First-principles data

the reaction cyclo[CCHCH(O)CHCHCH]* + O* → cyclo[CCCH(O)CHCHCH]* + OH* on Ru(10-15) by r²SCAN+rVV10//rev-vdW-DF2 (remark: not checked against measurements) → energy change of the surface reaction, each species adsorbed on its own -0.10 eV
gaseous dicobalt hexacarbonyl tert-butylacetylene (CCTBA), Co atom (bonded to 5 C and Co; one of 2 alike), free molecule by r²SCAN ΔSCF on r²SCAN+rVV10 geometries (remark: its calibration, in a metal, may not carry over; less sure for a transition metal in a compound) → vacuum-referenced Co 2p3/2 core-level binding energy calibrated against one experimental peak 786.85 eV
non-crystalline Al$_{2}$O$_{3}$ carrying 7.2 OH per nm² of surface, N atom (in C12H33HfN4; bonded to H, 2 C and Hf; donating an H bond to O) of reacted Hf(NEtMe)4 (turned into C12H33HfN4 (with H from the slab, on O)), at a coverage of 0.45/nm² by r²SCAN on r²SCAN+rVV10 geometries (remark: one small patch, and a learned potential made the glass; the surface is metastable, as it has a lower form; other products may be lower) → Bader effective charge of nitrogen in the ground state -1.25 e, final-state Bader charge of N, including the core-hole charge -1.22 e, Bader electron gain ΔN of the adsorbate in response to core ionization (overestimates the transferred charge) 0.10
wurtzite Al$_{0.67}$Sc$_{0.33}$N with 16.7% Ga on the cation sublattice, (0001) film, biaxial strain ε = 0%, one Al$_{24}$Sc$_{16}$Ga$_{8}$N$_{48}$ quasirandom cell, lowest-lying unconstrained +P to −P path found, 48 f.u. by r²SCAN+rVV10 → cell volume per cation at the saddle point 23.52 Å³, ratio of lattice constants c/a at the transition state 1.554, theoretical energy gap (at the transition state) 3.3 eV
gas-phase dissociative electron attachment e⁻ + BCl2(NHMe) → BCl2 + NHMe⁻ by PBE0-D3(BJ)//ωB97X-D3(BJ) (remark: not checked against measurements) → 0 K thermochemical limit for the reaction 5.18 eV
an O vacancy with added N near the interface of amorphous Al2O3 on amorphous SiO2, 0.6 Å into the amorphous Al2O3 from interface 1 by HSE06 hybrid DFT (remark: one site in one model; a lower structure may be missing; an unsure charge correction; not checked against measurements) → N binding energy at fixed charge state q = +2 (free-atom reference, positive = bound) 2.54 eV, energy released on binding a free N atom, with the Fermi level at the valence-band maximum of amorphous Al$_{2}$O$_{3}$ 2.54 eV
amorphous In-Ga-O with In:Ga = 3:1, O atom (bonded to 2 In and 1 Ga; 2.77 Å from the defect) at an O vacancy holding two H (charge 0; as two H on metals; the missing O was bonded to 1 In and 2 Ga; nearest metals Ga at 1.8 Å, In at 2.2 Å, Ga at 2.5 Å, Ga at 2.9 Å and Ga at 3.5 Å) by LAK on r²SCAN geometries (remark: such values missed their lab check; a learned potential made the glass) → nuclear quadrupole coupling constant C_Q of ¹⁷O 4.65 MHz
dissociative electron capture by gaseous TeO$_{2}$F to give TeO$_{2}$ + F⁻ by r²SCAN-D4//ωB97X-D3(BJ) (remark: not checked against measurements) → 0 K thermochemical limit for the reaction -0.67 eV
single gas-phase pair of neutral Rh and Pd atoms, spin treatment: unrestricted, state: lowest found by scalar-relativistic Hartree-Fock (remark: unlike r2SCAN's) → net number of unpaired electrons at 0.45 Å 7, net number of unpaired electrons at 0.5 Å 7, net number of unpaired electrons at 0.6 Å 3, net number of unpaired electrons at 0.7 Å 3
perovskite-type SrTiO$_{3}$ in which zirconium replaces 7 of the titanium atoms in 8 formula units, single SQS cell clamped at its stress-free shape and volume, P$\bar{1}$ space group, pseudocubic setting with a ≤ b ≤ c, one domain, T = 0 K by r²SCAN+rVV10 with PBEsol's Born charges and ε∞ (remark: this method missed its lab check; omits the quantum motion that keeps real SrTiO3 non-polar) → isotropic average of the static dielectric tensor 63.4, static dielectric constant along a 62.5, static dielectric tensor component ε$_{bb}$ 68.1, c-axis static dielectric constant 59.5
($\bar{3}$11) twin interface in monoclinic HfO$_{2}$ by r2SCAN meta-GGA → closest Hf-Hf contact distance 3.21 Å, shortest Hf–O separation 1.99 Å, closest O-O contact distance 2.41 Å
bare cubic TaN(100), distorted, O atom (in OH; bonded to H, and to Ta of the surface; donating an H bond to O; one of 2 alike) of reacted H2O2 (split into 2 × OH (on Ta)), coverage 0.65 per nm² by RPBE ΔSCF on r²SCAN+rVV10 geometries (remark: not checked against measurements; the thin slab distorts; the surface is metastable, as it has a lower form; the slab is probably too thin, so it may be 0.4 eV off; other products may be lower) → O 1s binding energy shift vs. O bound to H and O in gaseous H$_{2}$O$_{2}$, after adding the work function of the adsorbate-free surface -6.71 eV
amorphous SiO$_{2}$ capacitor with TaN(001) electrodes and 4.0 excess O atoms per nm², Ta atom (bonded to 6 N at 2.13 to 2.35 Å; 1.9 Å into the electrode from the electrode's outer plane) in a stack by r2SCAN meta-GGA (remark: one small model of the interface) → Bader atomic charge Q$_{B}$(Ta) in the electronic ground state 1.67 e
amorphous In-Ga-Zn oxide (In:Ga:Zn = 3:1:1), O atom (bonded to 3 In; 2.88 Å from the defect) at interstitial H (charge +1; as a hydroxyl; nearest metals Zn at 2.4 Å, In at 2.6 Å, Ga at 2.7 Å, In at 3.1 Å and In at 3.1 Å) by r2SCAN meta-GGA (remark: such values missed their lab check; a learned potential made the glass) → nuclear quadrupole coupling constant C_Q of ¹⁷O 4.83 MHz, asymmetry parameter η of the electric field gradient tensor 0.72
zincblende BP, arsenic at an interstitial site, -1 charge state, excluding phonon scattering by free carriers by r²SCAN + T-matrix and Boltzmann transport (remark: this method missed its lab check on dopants that give free carriers) → 300 K lattice thermal conductivity at a defect density of 1E17 cm-3 466 W m⁻¹ K⁻¹, lattice thermal conductivity κ$_{L}$ (300 K, 1e18 defects/cm³) 423 W m⁻¹ K⁻¹, κ$_{lat}$(300 K) at a defect concentration of 1×10¹⁹ cm⁻³ 289 W m⁻¹ K⁻¹, lattice thermal conductivity κ$_{L}$ (300 K, 1e20 defects/cm³) 128 W m⁻¹ K⁻¹
gas-phase ligand exchange between ZrCl$_{4}$ and SiH(CH$_{3}$)$_{3}$ to form ZrHCl$_{3}$ and SiCl(CH$_{3}$)$_{3}$ by CCSD(T)//ωB97X-D3(BJ) (remark: not checked against measurements) → enthalpy change from reactants to products at 298 K 89.2 kJ mol⁻¹